{"formula": "LaGa4Al", "sg": "Cmcm", "xc": "DFT-r2SCAN", "formation energy from the elements [eV/atom]": -0.36}
{"formula": "Hf5Mn7", "sg": "P-3m1", "xc": "DFT-r2SCAN", "formation energy from the elements [eV/atom]": -0.12}
{"formula": "Ca2MnPt4Si3", "sg": "P-4m2", "xc": "DFT-r2SCAN", "formation energy from the elements [eV/atom]": -0.98}
{"formula": "Tc3Ru", "sg": "P63/mmc", "xc": "DFT-r2SCAN", "formation energy from the elements [eV/atom]": -0.05}
{"formula": "CrRh", "sg": "Cmmm", "xc": "DFT-r2SCAN", "formation energy from the elements [eV/atom]": -0.15}
{"formula": "LaPdSn2", "sg": "Cmcm", "xc": "DFT-r2SCAN", "formation energy from the elements [eV/atom]": -0.85}
{"formula": "beta-molybdenum digermanide", "xc": "DFT-r2SCAN", "formation energy from the elements [eV/atom]": -0.10}
{"formula": "CaSc3S4", "sg": "Cmmm", "xc": "DFT-r2SCAN", "formation energy from the elements [eV/atom]": -2.16}
{"formula": "CaIrP", "sg": "P213", "xc": "DFT-r2SCAN", "formation energy from the elements [eV/atom]": -1.13}
{"formula": "Mg6Au5Zn", "sg": "Immm", "xc": "DFT-r2SCAN", "formation energy from the elements [eV/atom]": -0.53}
{"formula": "TiPt5Zn4", "sg": "P4/mmm", "xc": "DFT-r2SCAN", "formation energy from the elements [eV/atom]": -0.72}
{"formula": "Y6Ir5Ga7", "sg": "P63/mcm", "xc": "DFT-r2SCAN", "formation energy from the elements [eV/atom]": -0.93}
{"formula": "La2RuIr3Ga4", "sg": "P-4m2", "xc": "DFT-r2SCAN", "formation energy from the elements [eV/atom]": -0.74}
{"formula": "LaNi2Pd3", "sg": "P6/mmm", "xc": "DFT-r2SCAN", "formation energy from the elements [eV/atom]": -0.43}
{"formula": "Fe4Ni5", "sg": "Immm", "xc": "DFT-r2SCAN", "formation energy from the elements [eV/atom]": -0.02}
{"formula": "C18H18O", "sg": "P21", "xc": "r2SCAN+rVV10", "formation energy from the elements [eV/atom]": -0.07}
{"formula": "Ca3Al2Sb4", "sg": "C2/c", "xc": "r2SCAN+rVV10", "formation energy from the elements [eV/atom]": -0.83}
{"formula": "PdCu9Au2", "sg": "P4/mmm", "xc": "DFT-r2SCAN", "formation energy from the elements [eV/atom]": -0.07}
{"formula": "Ni2IrPt", "sg": "R-3m", "xc": "DFT-r2SCAN", "formation energy from the elements [eV/atom]": -0.04}
{"formula": "Mn", "sg": "Im-3m", "xc": "DFT-r2SCAN", "formation energy from the elements [eV/atom]": 0.00, "observed": "Mn (β, P4332): formation enthalpy 2 kJ/mol (298 K)"}
{"formula": "SrMgGa", "sg": "P4/nmm", "xc": "DFT-r2SCAN", "formation energy from the elements [eV/atom]": -0.38}
{"formula": "LiAuBr4", "sg": "P21/c", "xc": "r2SCAN+rVV10", "formation energy from the elements [eV/atom]": -0.72}
{"formula": "Sr2CaLaSe4", "sg": "P2/m", "xc": "r2SCAN+rVV10", "formation energy from the elements [eV/atom]": -2.30}
{"formula": "Nb6GaC4", "sg": "Cmcm", "xc": "DFT-r2SCAN", "formation energy from the elements [eV/atom]": -0.64}
{"formula": "Cu3Sn", "sg": "P63/mmc", "xc": "DFT-r2SCAN", "formation energy from the elements [eV/atom]": 0.03, "observed": "Cu3Sn (phase not stated): formation enthalpy -8 kcal/mol, or -0.087 eV/atom (298 K)"}
{"formula": "Ni6GaGe", "sg": "Fm-3m", "xc": "DFT-r2SCAN", "formation energy from the elements [eV/atom]": -0.26}
{"formula": "C16H16BrNO5", "sg": "P21", "xc": "r2SCAN+rVV10", "formation energy from the elements [eV/atom]": -0.23}
{"formula": "Sr2CaPt7Al2", "sg": "R-3m", "xc": "DFT-r2SCAN", "formation energy from the elements [eV/atom]": -1.04}
{"formula": "Ac(HSO4)3", "sg": "P63", "xc": "DFT-r2SCAN", "formation energy from the elements [eV/atom]": -1.74}
{"formula": "MnCu14Zn", "sg": "Amm2", "xc": "DFT-r2SCAN", "formation energy from the elements [eV/atom]": 0.00}
{"formula": "Hf3Ni2Au3", "sg": "P-62m", "xc": "DFT-r2SCAN", "formation energy from the elements [eV/atom]": -0.58}
{"formula": "CsTlFe2Br8", "sg": "P-1", "xc": "r2SCAN+U+rVV10", "formation energy from the elements [eV/atom]": -0.94}